Computed values

Calculations on Ca$_{2}$Au$_{4}$GaGe$_{3}$ (P$\bar{4}$m2) (P = 4 GPa) with AM05 yield a volume per atom of 19.4 Å^3/atom.
Calculations on carbon disulfide (P6$_{3}$/mmc) with rVV10 yield a volume per atom of 14.4 Å^3/atom.
Calculations on Cs$_{5}$AuO$_{2}$Te (P4/mmm) (uniaxially strained by +1.5% along [001]) with SCAN+rVV10 yield a conduction-band effective mass of 1.02 m₀.
With PBEsol, we obtain for CaTiCl$_{6}$ (R$\bar{3}$) (remark: doubtful) a conduction-band effective mass of 2.43 m₀.
With PBEsol, we obtain for Mn4Fe3Ni (I4/mmm) a volume per atom of 10.9 Å^3/atom.
With TPSS, we obtain for Pb$_{2}$Al$_{2}$O$_{5}$ (Immm) a computed min. direct gap of 2.337 eV.
Calculations on alpha-nitrogen (N) (Pa-3 symmetry before optimization) with PET-MAD-S 1.6+D3(BJ) (machine-learned potential) yield a volume per atom of 21.6 Å^3/atom.
Calculations on TiTaNiAl$_{5}$ (P2) with HSE06 yield a near-Fermi-level density of states (DOS, window half-width ≈ 0.2 eV) of 0.424 states/eV per atom.